Computed values

pristine (1̄11) facet of m-HfO₂, surface Hf atom (bonded to 6 O, and to C of the adsorbate; 1.3 Å below the adsorbate-free surface's top heavy atom) beside intact adsorbed hexafluorobutadiene, adsorbate coverage of 0.76 per nm² | PBEsol ΔSCF on r²SCAN+rVV10 geometries (remark: its lab check passed, but had no case like this; at best metastable, as a reacted form is lower; less sure for a transition metal in a compound) | hafnium 4f7/2 core-electron binding energy shift (ΔCEBE) from the same level in the substrate -0.32 eV